crystal, case, functional, remark, result
oxygen interstitial (O_i) in the vicinity of the SiO2–4H-SiC(11-20) interface, "1.1 Å into the 4H-SiC from interface 2, bonded to 2 Si at charge 0, bonded to 2 Si at charge -2", HSE06, one site in one model; the defect moves or rebonds away from this site, "total spin magnetization in charge state 0 0.00 μ_B; closest-neighbor bond length of the O atom, to Si, charge state 0 1.617 Å; IAO partial charge on O (charge state 0) -0.89 e"
oxygen interstitial near the interface between orthorhombic Hf0.5Zr0.5O2(100) and amorphous SiO2, "0.8 Å into the amorphous SiO2 from interface 2, bonded to 1 O + 1 Si at charge +2, bonded to 1 Hf + 2 Si at charge -2", HSE06, one site in one model, "total spin magnetization in charge state -2 0.00 μ_B; closest-neighbor bond length of the O atom, to Si, charge state -2 1.644 Å; IAO partial charge on O (charge state -2) -0.87 e"